Calculated properties

orthorhombic PdS2 (Pbca), -1.5% biaxial strain in the (001) plane by rev-vdW-DF2 -> longest distance from S to its first shell of neighbours 2.336 Å, strain normal to the (001) plane 3.318 %
MnNiP₂S₆ (C2, No. 5), (001) in-plane biaxial strain of +2.4% by rev-vdW-DF2 -> longest distance from S to its first shell of neighbours 2.064 Å, strain normal to the (001) plane -1.045 %
Ta₂MoReS₈ (Cm, No. 8), (100) in-plane biaxial strain of +1.2% by r2SCAN+D3(BJ) -> longest distance from S to its first shell of neighbours 2.474 Å, strain normal to the (100) plane -0.519 %
WSTe (Cm, No. 8), uniaxial strain ε = -1.6% along [100] by PBE+D3(BJ) -> longest distance from S to its first shell of neighbours 2.441 Å, mean transverse strain 0.155 %
Ti₅S₈ (C2/m, No. 12), (001) in-plane biaxial strain of +1.2% by r2SCAN meta-GGA -> longest distance from S to its first shell of neighbours 2.510 Å, strain normal to the (001) plane -0.563 %
nickel phosphorus trisulfide (NiPS₃) (C2/m, No. 12), uniaxial strain ε = +2.4% along [010] by PBE+D3(BJ) (remark: not the ground state) -> longest distance from S to its first shell of neighbours 2.056 Å, mean transverse strain -0.529 %
anhydrite II (calcium sulfate), (010) in-plane biaxial strain of -4.5% by DFT (PBEsol) -> longest distance from S to its first shell of neighbours 1.478 Å, strain normal to the (010) plane 2.720 %
NaCuH₂S₂ (Pccm, No. 49), (010) in-plane biaxial strain of +1% by r2SCAN meta-GGA -> longest distance from S to its first shell of neighbours 1.352 Å
β-tin monosulfide by rev-vdW-DF2 -> longest distance from S to its first shell of neighbours 2.907 Å
NiTi2S2Se2 (Cm), -2% uniaxial strain along [100] by DFT (PBEsol) -> longest distance from S to its first shell of neighbours 2.486 Å, mean transverse strain 0.539 %
Pd3PtSe4S4 (P-1), +1.5% biaxial strain in the (001) plane by DFT (PBEsol) -> longest distance from S to its first shell of neighbours 2.393 Å, strain normal to the (001) plane -4.521 %
PtSSe (C2/m, No. 12), (010) in-plane biaxial strain of +1.5% by PBE+D3(BJ) -> longest distance from S to its first shell of neighbours 2.409 Å, strain normal to the (010) plane -0.712 %
W2S3Te (Imm2) by PBE+D3(BJ) -> longest distance from S to its first shell of neighbours 2.425 Å
Mo₂SbS₂ (P2₁/m, No. 11), (001) in-plane biaxial strain of -2% by DFT (PBEsol) -> longest distance from S to its first shell of neighbours 2.543 Å, strain normal to the (001) plane 1.894 %
MnNi2SnS6 (Cm), -1.5% biaxial strain in the (001) plane by rev-vdW-DF2 -> longest distance from S to its first shell of neighbours 2.542 Å, strain normal to the (001) plane 1.254 %
Pb6S5Se (C2/m), +3% biaxial strain in the (100) plane by DFT (PBEsol) -> longest distance from S to its first shell of neighbours 3.058 Å, strain normal to the (100) plane -2.213 %